DFT results

CaN2 in I4/mmm / r²SCAN / mean density of states in a window of roughly ±0.2 eV centred on EF: 0.437 states/eV per atom / ⟨vF⟩: 5.554 10⁵ m/s / Voigt–Reuss–Hill shear modulus: 45.16 GPa / aggregate Young's modulus Y (VRH): 116.6 GPa / single-crystal elastic constant C11: 128.7 GPa / single-crystal elastic constant C12: 72.95 GPa
Hf3TiRh2 in P4mm, -2.25% biaxial strain in the (001) plane / SCAN / mean density of states in a window of roughly ±0.2 eV centred on EF: 0.523 states/eV per atom / energy difference ΔE with respect to the unstrained lattice: 12.11 meV/atom / mean in-plane normal stress in the tension-positive convention: -5.426 GPa